Calculated properties

formula, case, functional, remark, "vertical luminescence energy for valence-band hole capture, initial defect charge +1 [eV]"
baddeleyite-type hafnium(IV) oxide, "O-site F complexed with the H interstitial, 3-coordinate O site, mean O–Hf bond length 2.08 Å, spin-only moments 0 μB (charge +2) and 1 μB (charge +1)", DD-r2SCAN, one charge is never the lowest (negative U); the pair isn't bound at some charges; the host also self-traps holes; such values missed their lab check, 4.71